When Mg2SnS3 (magnesium tin sulfide) in P-3m1 is calculated with LDA, the mean electron effective mass is 0.36 electron masses. We ran PET-OMat-S (machine-learned potential) on K2Li4BiAs (potassium lithium bismuth arsenide) in Pmm2 and found that its volume is 26.7 Å³ per atom.